DFT results

formula; space group; case; functional; remark; result
La2Mo2O7; I41/amd; -; PBEsol+DMFT; -; "long-time d-shell moment in the paramagnet (maximum over sites) 1.710 μB; max. d-shell μ_inst 2.162 μB"
(001)-oriented ScNi2Ge3 surface; I4/mmm; 11.9 Å film; PBEsol+DMFT; -; "long-time d-shell moment in the paramagnet (maximum over sites) 0.071 μB; max. d-shell μ_inst 0.984 μB; effective mass enhancement 1.103"
CaAgRhH6; F-43m; iridium substituting for rhodium (Ir(Rh)), 1 in 4; PBEsol+DMFT; -; "long-time d-shell moment in the paramagnet (maximum over sites) 0.000 μB; max. d-shell μ_inst 1.063 μB"
CaNbIr2Al; I-4m2; -; PBEsol+DMFT; -; "long-time d-shell moment in the paramagnet (maximum over sites) 0.156 μB; max. d-shell μ_inst 1.723 μB; effective mass enhancement 1.045"
BaFe2B2O7; R32; -; PBEsol+DMFT; not the ground state; "long-time d-shell moment in the paramagnet (maximum over sites) 4.679 μB; max. d-shell μ_inst 4.708 μB"
Nb2Mn3Al; P63/mmc; tantalum substituting for niobium (Ta(Nb)), 1 in 12; PBEsol+DMFT; -; "long-time d-shell moment in the paramagnet (maximum over sites) 0.907 μB; max. d-shell μ_inst 2.173 μB"
FeNi5B6; Amm2; neutral boron vacancy (V(B)) (site 2 of 4), 36-atom cell; PBEsol+DMFT; -; "long-time d-shell moment in the paramagnet (maximum over sites) 0.792 μB; max. d-shell μ_inst 1.849 μB"
B35 FeGe; -; niobium substituting for germanium (Nb(Ge)) (site 2 of 2), 1 in 18; PBEsol+DMFT; -; "long-time d-shell moment in the paramagnet (maximum over sites) 1.140 μB; max. d-shell μ_inst 1.964 μB"
LaCu2O4; I41/a; neutral O vacancy, 28-atom cell; PBEsol+DMFT; -; "long-time d-shell moment in the paramagnet (maximum over sites) 0.549 μB; max. d-shell μ_inst 0.901 μB"
(11-20)-oriented PdCo2NiGe2 surface; P3m1; 4.0 Å film; PBEsol+DMFT; -; "long-time d-shell moment in the paramagnet (maximum over sites) 1.117 μB; max. d-shell μ_inst 1.674 μB; effective mass enhancement 2.842"
MnCo3Al2; P4/mmm; germanium substituting for aluminum (Ge(Al)), 1 in 8; PBEsol+DMFT; -; "long-time d-shell moment in the paramagnet (maximum over sites) 3.439 μB; max. d-shell μ_inst 3.622 μB"
CoHfF6; R-3; -; PBEsol+DMFT; -; "long-time d-shell moment in the paramagnet (maximum over sites) 2.924 μB; max. d-shell μ_inst 2.937 μB"
VIrAl2; Fm-3m; -; PBEsol+DMFT; -; "long-time d-shell moment in the paramagnet (maximum over sites) 2.696 μB; max. d-shell μ_inst 3.024 μB"
FePd9Ag2; P4/mmm; indium substituting for silver (In(Ag)), 1 in 4; PBEsol+DMFT; -; "long-time d-shell moment in the paramagnet (maximum over sites) 2.873 μB; max. d-shell μ_inst 2.973 μB"
VMoO5; P4/n; antimony substituting for vanadium (Sb(V)), 1 in 4; PBEsol+DMFT; -; "long-time d-shell moment in the paramagnet (maximum over sites) 0.956 μB; max. d-shell μ_inst 1.637 μB"
Sr3MnN3; P63/m; -; PBEsol+DMFT; -; "long-time d-shell moment in the paramagnet (maximum over sites) 1.784 μB; max. d-shell μ_inst 2.332 μB"
VSn3S4Se4; P2/m; tellurium substituting for sulfur (Te(S)) (next to 3 Sn), 1 in 8; PBEsol+DMFT; -; "long-time d-shell moment in the paramagnet (maximum over sites) 1.146 μB; max. d-shell μ_inst 2.037 μB"
beta-Co2As2O7; C2/m; (110) surface, 9.9 Å film; PBEsol+DMFT; -; "long-time d-shell moment in the paramagnet (maximum over sites) 2.932 μB; max. d-shell μ_inst 2.947 μB"
Fe4Se3S3; R32; -; PBEsol+DMFT; -; "long-time d-shell moment in the paramagnet (maximum over sites) 0.506 μB; max. d-shell μ_inst 1.744 μB; effective mass enhancement 1.478"
VPt7; I4/mmm; -; PBEsol+DMFT; -; "long-time d-shell moment in the paramagnet (maximum over sites) 0.715 μB; max. d-shell μ_inst 1.964 μB; effective mass enhancement 1.209"
Co3Pt2Cu3; Pmmm; neutral platinum vacancy (V(Pt)) (next to 4 Co and 8 Cu), 32-atom cell; PBEsol+DMFT; -; "long-time d-shell moment in the paramagnet (maximum over sites) 1.633 μB; max. d-shell μ_inst 1.866 μB"
Ni3PdAl4; R3; -; PBEsol+DMFT; -; "long-time d-shell moment in the paramagnet (maximum over sites) 0.015 μB; max. d-shell μ_inst 0.948 μB; effective mass enhancement 1.138"
V2W2CN3; Fmm2; neutral nitrogen vacancy (Vac(N)) (next to 4 V and 2 W), 24-atom cell; PBEsol+DMFT; -; "long-time d-shell moment in the paramagnet (maximum over sites) 0.363 μB; max. d-shell μ_inst 1.763 μB"
MgCo6P4; P-6m2; -; PBEsol+DMFT; -; "long-time d-shell moment in the paramagnet (maximum over sites) 0.170 μB; max. d-shell μ_inst 1.369 μB"